Simulation summary

compound & case & method & remark & electrostatic potential step Δφ across the slab (vacuum above minus below) [mV] \\
\hline
bilayer of GaSe-type Ga2SSe (Se-Ga-Ga-S from the bottom) on ZrS2 in AbC CbbC stacking & anion positions in capital letters, lowest plane first, strained to remove the lattice mismatch & HSE06-D3(BJ) on r2SCAN+rVV10 geometries & not checked against measurements & -111.3 \\
SnSSe (Se-Sn-S from the bottom) on ZrS2 bilayer with both layers on AbC sites & anion positions in capital letters, lowest plane first, strained to remove the lattice mismatch & HSE06-D3(BJ) on r2SCAN+rVV10 geometries & not checked against measurements & -313.6 \\
InS/ZrSe2 bilayer with InS in the GaSe structure on top, parallel, AbC AbbA stacking & anion positions in capital letters, lowest plane first, strained to remove the lattice mismatch & HSE06-D3(BJ) on r2SCAN+rVV10 geometries & not checked against measurements & -14.3 \\
antiparallel bilayer of CdI2-type ZnBr2 on ZrSe2 midway between AbC AcB and AbC BaC stacking & anion positions in capital letters, lowest plane first, strained to remove the lattice mismatch & optB86b-vdW & not checked against measurements & 112.1 \\